## Ga substituting for Hf near the a-HfO₂/a-In₃GaZn₂O₈ interface, within a-HfO₂, 1.9 Å beyond interface 1, first shell of 8 O
r²SCAN results
remark: one site in one model; a metastable level in HSE06; includes a wider rearrangement of the stack; involves a charge at which the stack's own anions bond to each other; not converged with the cell's size; the same calculation in HSE06 missed its lab check
transition level above valence band of amorphous In3GaZn2O8 (+1/0): 0.67 eV